DFT results

Within r2SCAN+rVV10, the reaction Si-O + H2O → Si-OH + H-O of one molecule with one Si-O bond in amorphous SiO₂ with one OH group per six Si atoms (Si₃₆O₇₅H₆ model) (lowest located in a site search for this bond type) (remark: barely checked against measurements; the glass is a bond-switching model; probably about 0.2 eV too low, to judge by coupled cluster on molecules) is found to have an energy of the transition state with respect to the separated reactants (free molecule and glass) of 0.31 eV.
Within rev-vdW-DF2//r2SCAN+rVV10, the reaction [C2H3O2]* + Mo(CO)6 → [C2H3O2]Mo(CO)5* + CO at a full inhibitor layer of acetic acid (bound by AcOH → C2H3O2* + ½ H2; 7.4 per nm²), less one molecule per cell, on bare W(110) (1.48 nm² cell) (remark: not checked against measurements; a lower path may exist) is found to have a saddle-point energy relative to the isolated reactants of 1.79 eV and an activation energy E_a referenced to the adsorbed state of 2.10 eV.
Within optB88-vdW//r2SCAN+rVV10, the reaction SiH3(NiPr2) → SiH3* + NiPr2* (SiH3(NiPr2) = (diisopropylamino)silane) on clean Ru(0001) surface (surface cell area 1.01 nm²) (remark: r2SCAN+rVV10 missed its lab check on barriers) is found to have a saddle-point energy relative to the isolated reactants of -2.18 eV.
Within rev-vdW-DF2//r2SCAN+rVV10, the reaction O-H* + MoCl5 → O-MoCl4* + HCl at a full inhibitor layer of benzenethiol (bound by PhSH + OH* → C6H5S* + H2O; 2.7 per nm²) on amorphous Al2O3 with 7.2 OH per nm² (1.11 nm² cell) (remark: not checked against measurements; from a constrained structure, not a true saddle; one patch of a glass that a learned potential made; the slab has a lower form) is found to have a saddle-point energy relative to the isolated reactants of 0.24 eV, an activation energy E_a referenced to the adsorbed state of 1.72 eV and a transition-state destabilization by the inhibitor (positive if raised), inhibited minus uninhibited surface at their respective best sites of 1.25 eV.
Within rev-vdW-DF2//r2SCAN+rVV10, the reaction O-H* + Ru(tmm)(CO)3 → O-Ru(CO)3(tmm·H)* (Ru(tmm)(CO)3 = tricarbonyl(trimethylenemethane)ruthenium) at a full inhibitor layer of butanethiol (bound by BuSH + OH* → C4H9S* + H2O; 3.0 per nm²), less one molecule per cell, on hydroxylated monoclinic ZrO₂(1̄11) facet bearing 4.5 bridging OH groups per square nanometer (surface cell area 1.33 nm²) (remark: not checked against measurements; an unconfirmed saddle) is found to have a saddle-point energy relative to the isolated reactants of 0.68 eV, an activation energy E_a referenced to the adsorbed state of 1.50 eV and a transition-state destabilization by the inhibitor (positive if raised), inhibited minus uninhibited surface at their respective best sites of 0.29 eV.
Within HSE06-D3(BJ)//r2SCAN+rVV10, the reaction HfCl4 → HfCl3* + Cl* at a full inhibitor layer of bis(dimethylamino)dimethylsilane (bound by SiMe2(NMe2)2 + H* → SiC4H12N* + C2H7N; 1.7 per nm²), less one molecule per cell, on a-HfO₂ (6.7 OH/nm²) (surface cell area 1.19 nm²) (remark: not checked against measurements; one patch of a glass that a learned potential made) is found to have a saddle-point energy relative to the isolated reactants of -2.14 eV, an activation energy E_a referenced to the adsorbed state of 0.32 eV, a transition-state destabilization by the inhibitor (positive if raised), inhibited minus uninhibited surface at their respective best sites of 0.23 eV and a reaction energy to the adsorbed products, relative to the separated reactants of -2.49 eV.
The reaction [C4H9S]* + GaCl3 → Cl* + [C4H9S]GaCl2* at a full inhibitor layer of butanethiol (bound by BuSH → C4H9S* + ½ H2; 5.9 per nm²) on clean Mo(110) surface (surface cell area 1.54 nm²) was studied in r2SCAN+rVV10 (remark: not checked against measurements; the top may be a constrained point on the way into the layer), where its saddle-point energy relative to the isolated reactants equals 1.25 eV.
Within PBE0-D3(BJ) on r2SCAN+rVV10 geometries, the reaction Si-F + NH3 → Si-NH2 + HF of one molecule with one Si-F bond in FSG (SiOF) with 7 at.% F (modeled as Si₃₆F₈O₆₈) (one representative site, reacting bond 1.58 Å, attacked Si coordinated by F (1.58 Å) and 3 O (1.60, 1.62, 1.62 Å), leaving F by 1 Si) (remark: barely checked against measurements; the glass is a bond-switching model; probably about 0.2 eV too low, to judge by coupled cluster on molecules) is found to have an energy of the transition state with respect to the separated reactants (free molecule and glass) of 0.95 eV and a ΔE‡ relative to the molecule's lowest minimum beside the bond of 1.35 eV.
Within rev-vdW-DF2//r2SCAN+rVV10, the reaction Ru(dmbd)(CO)3 → Ru(dmbd)(CO)2* + CO* (Ru(dmbd)(CO)3 = tricarbonyl(2,3-dimethylbutadiene)ruthenium) at a full inhibitor layer of aniline (bound by aniline → C6H6N* + ½ H2; 4.5 per nm²) on TiN(100) (clean surface) (surface cell area 1.78 nm²) (remark: not checked against measurements; from a constrained structure, not a true saddle; its electronic state is in doubt; the inhibitors move aside, over an unknown barrier) is found to have a saddle-point energy relative to the isolated reactants of 3.91 eV, an activation energy E_a referenced to the adsorbed state of 4.28 eV and a transition-state destabilization by the inhibitor (positive if raised), inhibited minus uninhibited surface at their respective best sites of 4.47 eV.
The reaction SiH3(NiPr2) → C6H16NSi* + H* (by C-H scission; SiH3(NiPr2) = (diisopropylamino)silane) at a full inhibitor layer of aniline (bound by aniline → C6H6N* + ½ H2; 5.4 per nm²) on clean Cu(111) surface (surface cell area 1.48 nm²) was studied in optB88-vdW//r2SCAN+rVV10 (remark: not checked against measurements; a surface atom is drawn up, over an unknown barrier; from a constrained structure, not a true saddle), where its saddle-point energy relative to the isolated reactants equals 2.64 eV, its activation energy E_a referenced to the adsorbed state equals 3.23 eV and its transition-state destabilization by the inhibitor (positive if raised), inhibited minus uninhibited surface at their respective best sites equals 2.21 eV.
The reaction [C2H3O2]* + HfCpCl3 → Cl* + [C2H3O2]Hf(C5H5)Cl2 (HfCpCl3 = trichloro(cyclopentadienyl)hafnium) at a full inhibitor layer of acetic acid (bound by AcOH + OH* → C2H3O2* + H2O; 3.4 per nm²), less one molecule per cell, on amorphous SiO2 with 4.1 OH per nm² (1.45 nm² cell) was studied in rev-vdW-DF2//r2SCAN+rVV10 (remark: not checked against measurements; an unconfirmed saddle; one patch of a glass that a learned potential made; the slab has a lower form), where its saddle-point energy relative to the isolated reactants equals 0.29 eV and its activation energy E_a referenced to the adsorbed state equals 1.06 eV.
Within PBE0-D3(BJ) on r2SCAN+rVV10 geometries, the reaction Si-H + HBr → Si-Br + H2 of one molecule with one Si-H bond in hydrogenated amorphous silicon carbonitride (a-SiCN:H, 39 at.% H, Si₃₆N₂₂C₂₈H₅₄ cell) (lowest located in a site search for this bond type) (remark: barely checked against measurements; the glass is a bond-switching model; probably about 0.2 eV too low, to judge by coupled cluster on molecules) is found to have an energy of the transition state with respect to the separated reactants (free molecule and glass) of 0.30 eV.
The reaction Si-CH3 + HBr → Si-Br + CH4 of one molecule with one Si-CH3 bond in Si₂₇C₁₈O₄₅H₅₄ model of organosilicate glass (SiCOH) with a methyl-to-silicon ratio of 2:3 (for one 1.85 Å Si–C bond selected for low transition-state energy, attacked Si coordinated by 3 O and 1 C, leaving C by 3 H and 1 Si, at 110°, 111° and 112° to the breaking bond) was studied in r2SCAN on r2SCAN+rVV10 geometries (remark: barely checked against measurements; the glass is a bond-switching model; probably about 0.2 eV too low, to judge by coupled cluster on molecules), where its energy of the transition state with respect to the separated reactants (free molecule and glass) equals 1.47 eV and its ΔE‡ relative to the molecule's lowest minimum beside the bond equals 1.55 eV.
The reaction N-H* + Ru(EtCp)(NC4H4) → N-Ru(EtCp)* + pyrrole (Ru(EtCp)(NC4H4) = (ethylcyclopentadienyl)(pyrrolyl)ruthenium) at a full inhibitor layer of acetic acid (bound by AcOH + NH2* → C2H3O2* + NH3; 4.3 per nm²), less one molecule per cell, on amorphous Si₃N₄ surface with 4.3 NH₂ nm⁻² and 4.3 NH nm⁻² (surface cell area 1.16 nm²) was studied in rev-vdW-DF2//r2SCAN+rVV10 (remark: not checked against measurements; its edge-sharing tetrahedra may be unusually reactive; one patch of a glass that a learned potential made; the slab has a lower form), where its saddle-point energy relative to the isolated reactants equals 1.20 eV, its activation energy E_a referenced to the adsorbed state equals 2.10 eV, its transition-state destabilization by the inhibitor (positive if raised), inhibited minus uninhibited surface at their respective best sites equals 0.89 eV, its reaction energy to the adsorbed products, relative to the separated reactants equals 1.10 eV and its reaction energy from the separated reactants to the separated products equals 2.05 eV.
The reaction Si-O + HF → Si-F + H-O of one molecule with one Si-O bond in amorphous Al2SiO5 (at one 1.7 Å bond picked as typical, with the attacked Si bonded to 4 O, and the leaving O to 2 Si and 1 Al at angles of 92° and 139° to the bond) was studied in PBE0-D3(BJ) on r2SCAN+rVV10 geometries (remark: barely checked against measurements; a learned potential made the glass; other bonds change too; probably about 0.2 eV too low, to judge by coupled cluster on molecules; the search is unsure in glasses with a metal; includes a lasting rearrangement of the glass), where its energy of the transition state with respect to the separated reactants (free molecule and glass) equals 1.24 eV.
The reaction [C5H4N]* + Hf(NMe2)4 → NMe2* + [C5H4N]Hf(NMe2)3* (Hf(NMe2)4 = tetrakis(dimethylamido)hafnium) at a full inhibitor layer of pyridine (bound by pyridine → C5H4N* + H*; 3.8 per nm²) on clean (001) surface of C54-type TiSi₂ (surface cell area 1.57 nm²) was studied in optB88-vdW//r2SCAN+rVV10 (remark: not checked against measurements; from a constrained structure, not a true saddle; the slab has a lower form), where its saddle-point energy relative to the isolated reactants equals 2.57 eV and its activation energy E_a referenced to the adsorbed state equals 3.50 eV.